{"formula": "gaseous Ti(hmds)2(NMe2)Cl", "case": "corresponding to a hypothetical crystal of space group P21/c with a primitive cell of 8 formula units, packed as in the Zr analogue", "xc": "rev-vdW-DF2", "dipole moment [D]": 2.31, "mean Ti-Cl bond length [Å]": 2.272, "mean Ti-N bond length [Å]": 1.919}